Computed values

Within r2SCAN, ZrSnO4 (Cmmm) (temperature: 300, carriers: electrons, doping: 19) is found to have an n-type power factor anisotropy at 300 K (AMSET, best-axis peak over worst-axis value at the same doping) of 1.3, a maximum figure of merit zT under electron doping at 300 K using an assumed lattice thermal conductivity of 0.12, a conduction-band deformation potential of 4.9 eV, an AMSET input high-frequency relative permittivity of 4.3 and a zero-frequency dielectric constant ε(0) given to AMSET of 18.4.
Within r2SCAN, PSe (P2_1/c) (temperature: 300, carriers: electrons, doping: 19) is found to have an n-type power factor anisotropy at 300 K (AMSET, best-axis peak over worst-axis value at the same doping) of 6.5, a maximum figure of merit zT under electron doping at 300 K using an assumed lattice thermal conductivity of 0.31, a conduction-band deformation potential of 0.9 eV and an AMSET input high-frequency relative permittivity of 6.2.